formula & space group & system & theory & remark & calculated gap between filled and empty levels [eV] \\
\hline
In5GaP2As4 & P3m1 & neutral As-on-P antisite (next to 4 In), 36-atom cell & r2SCAN+rVV10 & - & 0.146 \\
hexagonal WO3 & P6/mmm & Ag substituting for W, 16.7% Ag & SCAN+rVV10 & doubtful: the moment doesn't fit the electron count, so bands are partly filled on this k-mesh & 0.000 \\
C40 CrSi2 & P6222 & S substituting for Si, 1 in 18 & hybrid DFT (HSE06) & doubtful: a missing or small moment may come from starting with too little spin, or none & 0.000 \\
LaTaN2O & Pmc21 & C substituting for N (4-fold site), 1 in 16 & GW (G₀W₀@r2SCAN) & - & 0.694 \\